First-principles data

crystal & symmetry & theory & average volume per atom [Å³/atom] \\
\hline
Ta2Ti3Mn & R-3m, #166 & HSE06 hybrid DFT & 15.9 \\